Computed values

| Compound | Symmetry | Functional | Result |
|---|---|---|---|
| MnPt7Ge2Bi2 | No. 139 | DFT (r2SCAN) | Mn-projected spin moment magnitude from a calculation with spin-orbit coupling 4.04 μB |
| Ba3CaOs2O9 | No. 164 | DFT (r2SCAN) | Os-projected spin moment magnitude from a calculation with spin-orbit coupling 1.11 μB |